Calculated properties

Within r2SCAN, Zn2SnSiAs4 (No. 82) is found to have a lattice thermal conductivity along a at 300 K by the Boltzmann equation in r2SCAN of 15.12 W/(m K), a lattice thermal conductivity along b at 300 K by the Boltzmann equation in r2SCAN of 15.12 W/(m K), a lattice thermal conductivity along c at 300 K by the Boltzmann equation in r2SCAN of 14.59 W/(m K), a free path beyond which half of the heat is carried at 300 K by the Boltzmann equation in r2SCAN of 211.4 nm, a mean lattice thermal conductivity with one isotope of each element at 300 K by the Boltzmann equation in r2SCAN of 15.43 W/(m K) and a share of the heat-carrying phonons' scattering that is by four-phonon collisions at 300 K by the Boltzmann equation in r2SCAN of 9.1 %.
Within r2SCAN, Pd6Ag2P (No. 225) is found to have a density of 10.24 g/cm³, an energy above competing phases of 7 meV/atom, a cohesive energy of 4.02 eV/atom and a states at Fermi level of 0.35 per eV per atom.